Computed values

ordered HfSi₀.₅Ge₀.₅ (Pmn2₁)
functional: DFT-PBEsol
N(E) within ~0.4 eV of E_F: 0.263 states/eV per atom
Hill shear modulus: 88.09 GPa
Hill-averaged Young's modulus: 221.1 GPa
maximum zone-centre phonon frequency ω_max of the modelled cell: 357.4 1/cm
ΔH_mix relative to HfGe (Pnma) and HfSi (Pnma): 10.81 meV atom⁻¹
Poisson's ratio from the Hill-averaged bulk and shear moduli: 0.255

Mo2WRu3Ni6 (C2/m)
functional: hybrid DFT (HSE06)
N(E) within ~0.4 eV of E_F: 0.540 states/eV per atom

gallium aluminum antimonide (Ga₂AlSb₃) (F222)
functional: AM05
N(E) within ~0.4 eV of E_F: 0.393 states/eV per atom

Sc-Ni-Pd-Zn compound Sc₆Ni₂PdZn₃ (Cmmm)
functional: optB88-vdW
N(E) within ~0.4 eV of E_F: 0.747 states/eV per atom

ordered FeCo₂Al₀.₅Ga₀.₅C (I4/mmm)
functional: DFT (r2SCAN)
N(E) within ~0.4 eV of E_F: 0.568 states/eV per atom
spin polarization near the Fermi level: -33.96 %
maximum zone-centre phonon frequency ω_max of the modelled cell: 737.4 1/cm
maximum local spin moment: 2.145 μB

barium nickel germanide (Ba₂NiGe) (Cm)
functional: DFT-PBEsol
N(E) within ~0.4 eV of E_F: 0.843 states/eV per atom

Cs-Cu-Au-Ag compound Cs₄CuAu₂Ag (Pmm2)
functional: DFT (r2SCAN)
N(E) within ~0.4 eV of E_F: 0.239 states/eV per atom
maximum zone-centre phonon frequency ω_max of the modelled cell: 188.2 1/cm
ΔH_mix relative to Cs₄Au₃Ag (Pmm2) and Cs₄Cu₃Ag (Pmm2): -10.70 meV atom⁻¹

magnesium silver antimonide (MgAgSb) (F4̄3m)
functional: r2SCAN+D4
N(E) within ~0.4 eV of E_F: 0.117 states/eV per atom

Al-Cd compound AlCd (P6̄m2), 1 + 1 superlattice
functional: DFT-PBEsol
N(E) within ~0.4 eV of E_F: 0.410 states/eV per atom

SnGeSi₄ (P3m1), +1.6% uniaxial strain along [0001], other dimensions held
functional: PBEsol+SOC
N(E) within ~0.4 eV of E_F: 0.112 states/eV per atom

Ni-Pt-Cu-Ga compound Ni₅PtCu₄Ga₂ (C2/m)
functional: DFT (r2SCAN)
N(E) within ~0.4 eV of E_F: 0.645 states/eV per atom
maximum zone-centre phonon frequency ω_max of the modelled cell: 277.9 1/cm
ΔH_mix relative to Ni₃Cu₂Ga (Cmmm) and Pt₃Cu₂Ga (Cmmm): 21.43 meV atom⁻¹

lanthanum scandium nitride (LaSc₅N₆) (P3̄m1)
functional: BEEF-vdW
N(E) within ~0.4 eV of E_F: 0.065 states/eV per atom

Zr-Al compound Zr₂Al (Amm2)
functional: WC
N(E) within ~0.4 eV of E_F: 0.842 states/eV per atom

tungsten platinum molybdenum sulfide (WPtMo₂S₈) (P6̄m2)
functional: DFT (LDA)
N(E) within ~0.4 eV of E_F: 0.258 states/eV per atom

N₂Te₃O (Cc)
functional: HLE17
N(E) within ~0.4 eV of E_F: 0.244 states/eV per atom

Mn₂PdNiLa₂Ge₄ (C222)
functional: HISS
N(E) within ~0.4 eV of E_F: 0.243 states/eV per atom
spin polarization near the Fermi level: 6.48 %
maximum local spin moment: 4.350 μB